DFT results

| formula | system | method | remark | total electron-impact ionization cross section at 50 eV [Å²] | total electron-impact ionization cross section at 70 eV [Å²] | total electron-impact ionization cross section at 100 eV [Å²] | total electron-impact ionization cross section at 200 eV [Å²] | total electron-impact ionization cross section at 500 eV [Å²] | total electron-impact ionization cross section at 1000 eV [Å²] |
|---|---|---|---|---|---|---|---|---|---|
| gaseous WMe3 | name: trimethyltungsten | binary-encounter-Bethe (BEB) theory on Hartree-Fock orbitals with an ωB97M-V threshold | not checked against measurements; Hartree-Fock's electronic state may differ from DFT's | 14.6 | 15.1 | 14.5 | 11.3 | 6.55 | 3.95 |
| gaseous Mo(NH2) | name: amidomolybdenum | binary-encounter-Bethe (BEB) theory on Hartree-Fock orbitals with an ωB97M-V threshold | not checked against measurements; Hartree-Fock's electronic state may differ from DFT's; a structure keeps a stray imaginary mode | 8.70 | 8.87 | 8.46 | 6.63 | 3.88 | 2.35 |
| gaseous Fe(O2CH) | name: (formato)iron | binary-encounter-Bethe (BEB) theory on Hartree-Fock orbitals with an ωB97M-V threshold | not checked against measurements; Hartree-Fock's electronic state may differ from DFT's; a ground state's spin is unsure | 6.75 | 7.39 | 7.52 | 6.55 | 4.24 | 2.69 |